Computed values

## monoclinic AgSbBr<sub>4</sub> (P2/m, No. 10), neutral vacant silver site (Vac<sub>Ag</sub>), 24-atom host supercell, chemical potentials taken from the elemental phases
PBE+D3(BJ) results
defect formation enthalpy ΔH<sub>f</sub>: 0.57 eV

## CoNi2Si6 (Immm), (100) surface, 5.6 Å film
LDA results
average nearest-neighbour interatomic distance: 2.281 Å
slab thickness between the outermost nuclei: 3.820 Å
minimum interatomic distance: 2.247 Å

## zinc-blende GaAs (F-43m), (110) surface, 4.0 Å film
r²SCAN results
E<sub>vac</sub> − E<sub>CBM</sub>: 3.59 eV
experiment: electron affinity = 4.07 eV (single crystal, (110) face, photoelectric threshold minus gap)

## Mn2V2O7 (C2/m), Ru substituting for V, 1 in 6
PBEsol results
total magnetization of the cell: 29 Bohr magnetons
maximum local spin moment: 3.668 Bohr magnetons

## rhombohedral tantalum(IV) sulfide (R-3m, No. 166), 2D sheet, 3-layer
LDA (VWN) results
remark: doubtful: it includes the strain energy of another functional's geometry
cleaving energy: 0.26 J m⁻²

## CdHfO3 (Cm), neutral O vacancy (site 3 of 6), 30-atom cell
PBE results
mean outward displacement of first-shell atoms from the defect site: 0.044 Å
maximum host-atom displacement: 1.150 Å

## (1 1 0)-oriented gallium(III) phosphide surface, 7.7-Å-thick slab
PBE+SOC results
theoretical E<sub>g</sub>^dir: 1.829 eV
experiment: bulk GaP (zincblende, F-43m): smallest direct gap = 2.8 eV (Γ15v to Γ1c)

## GeTiO3 (R-3), sheet, 2 layers
rev-vdW-DF2 results
remark: doubtful
theoretical bandgap energy: 1.41 eV